DFT results

Calculations on cubic Sc-Pt-Ag-In compound ScPtAgIn [F-43m, #216] with DFT (LDA) yield a D(E) averaged from about 0.2 eV below to about 0.2 eV above E_F of 0.535 states/eV per atom and an average v_F of 5.639 10⁵ m/s.

Calculations on a neutral Ge-on-Si antisite defect (GeSi) (site 2 of 4) in trigonal Si4GeSn3 [P3m1, #156] (32-atom simulation cell) with DFT (r2SCAN) yield an average outward displacement of the defect's nearest neighbors of 0.037 Å and a greatest distance moved by any host atom of 0.042 Å.

With HSE06+D3, we obtain for an atomically thin sheet of monoclinic Mo2SeS3 [Pm, #6] (number of layers: 2) (remark: doubtful) an E_vac − E_VBM of 6.2 eV.

Calculations on the (010) facet of monoclinic silver bismuth telluride (Ag5BiTe6) [C2/m, #12] (film thickness 6.2 Å) with MACE-MPA-0 (machine-learned potential) yield a specific surface energy of 0.3 J m⁻².